Computed values

| Crystal | Symmetry | Case | Functional | Remark | Total spin moment per cell [Bohr magnetons] | Highest spin magnetic moment among all atomic sites [Bohr magnetons] |
|---|---|---|---|---|---|---|
| triclinic Sn3Zr2S7Se3 | P1 | Nb-on-Zr substitution (next to 6 S), 1/4 substitution | rVV10 | doubtful: the moment doesn't fit the electron count, so bands are partly filled on this k-mesh | 0.674 | 0.192 |
| orthorhombic ZrHf2N4 | Cmcm | neutral N-site vacancy (next to 3 Hf and 2 Zr), calculated in a cell of 42 atoms | LDA | doubtful | 0.002 | 0.000 |